First-principles data

According to DD-RSH-CAM, an As-for-Zn substitution in zinc blende SZn has an emission linewidth at room temperature for hole capture by the 0 charge state of 0.52 eV. According to DD-RSH-CAM, Pb on Zn's site in MgZn7Se8 (F-43m) (an ordered alloy, on the 4b site with 4 Se neighbours at a mean 2.47 Å) has a FWHM at room temperature of the luminescence from electron capture by a centre of charge +1 of 0.31 eV. According to DD-RSH-CAM, vanadium (V, which isn't a vacancy) on Ge's site in α-quartz GeO2 (P3121) (remark: this method missed its lab check on levels) has a FWHM at room temperature of the luminescence from electron capture by a centre of charge +1 of 0.98 eV.